DFT results

1. (100) CaPd2As2 surface (I4/mmm), 8.6 Å thick film: vdW-DF mean density of states in a window of roughly ±0.2 eV centred on EF 0.421 states/eV per atom
2. Si3C2Sn (P3m1), (11-20) surface, 7.0 Å film: PBE mean density of states in a window of roughly ±0.2 eV centred on EF 0.178 states/eV per atom
3. MnCo (Pm-3m): LDA mean density of states in a window of roughly ±0.2 eV centred on EF 1.064 states/eV per atom, mean Fermi speed 2.656 10⁵ m/s, spin polarisation in the vicinity of the Fermi level 77.80 %, highest spin moment of any atom 2.523 Bohr magnetons
4. Ag (elemental silver), (0001) slab, ≈12 Å thick, Ag → Cu substitution at the outermost Ag sites: BLYP mean density of states in a window of roughly ±0.2 eV centred on EF 0.317 states/eV per atom
5. PtNiAl3, (11-20) slab, ≈8 Å thick, Al → Ru substitution at the outermost Al sites: PBEsol mean density of states in a window of roughly ±0.2 eV centred on EF 0.801 states/eV per atom, highest spin moment of any atom 0.002 Bohr magnetons
6. W (tungsten), (001) slab, ≈8 Å thick, W → Ag substitution at the outermost W sites: RPBE mean density of states in a window of roughly ±0.2 eV centred on EF 0.886 states/eV per atom
7. Ni3Sn (Pmmn), (100) surface, 4.2 Å film: r2SCAN mean density of states in a window of roughly ±0.2 eV centred on EF 1.417 states/eV per atom
8. (110) rock-salt zirconium monocarbide surface (Fm-3m), 9.9 Å thick film: PBE mean density of states in a window of roughly ±0.2 eV centred on EF 0.328 states/eV per atom
9. (010) WGeSi surface (Cmcm), 8.1 Å thick film: PW91 mean density of states in a window of roughly ±0.2 eV centred on EF 0.586 states/eV per atom
10. (010) ZrTi2N3 surface (Immm), 4.4 Å thick film: r2SCAN mean density of states in a window of roughly ±0.2 eV centred on EF 0.509 states/eV per atom
11. (10-11) Cu2Al3 surface (P-3m1), 8.8 Å thick film: PBE mean density of states in a window of roughly ±0.2 eV centred on EF 0.387 states/eV per atom
12. HfZrZn, (110) slab, ≈9 Å thick, Zn → Cd substitution at the outermost Zn sites: LDA mean density of states in a window of roughly ±0.2 eV centred on EF 0.951 states/eV per atom
13. TiTaCN (R3m): r2SCAN mean density of states in a window of roughly ±0.2 eV centred on EF 0.317 states/eV per atom, mean Fermi speed 7.007 10⁵ m/s
14. SrFe2As2 (Sr-122) (I4/mmm): PBEsol (remark: doubtful) mean density of states in a window of roughly ±0.2 eV centred on EF 0.655 states/eV per atom
15. (100) AgAl6 surface (C2/m), 4.3 Å thick film: PBEsol mean density of states in a window of roughly ±0.2 eV centred on EF 0.522 states/eV per atom
16. (010) ordered Hf0.5Ti0.5Si2 surface (Amm2), 3.6 Å thick film: PBEsol mean density of states in a window of roughly ±0.2 eV centred on EF 0.926 states/eV per atom